Crystal; System; Functional; Remark; Mean energy of the minority-spin P p level in the valence band (above the valence band edge) [eV]; Bottom of the minority-spin P p level in the valence band (above the valence band edge) [eV]; Top of the minority-spin P p level in the valence band (above the valence band edge) [eV]; Filling of the minority-spin P p level in the valence band [%]; Share on P of the minority-spin P p level in the valence band [%]
HfS2 (P-3m1) with P on 5.56% of the S sites (1.7×10²¹ cm⁻³); bulk layered material, ordered neutral dopants, lattice constants fixed at pristine r2SCAN+rVV10 values, SOC neglected; r²SCAN on r²SCAN+rVV10 geometries; "not checked against measurements; its carriers are neither clearly free nor bound; the valence band edge is ill-defined"; -0.090; -0.52; 0.43; 76; 29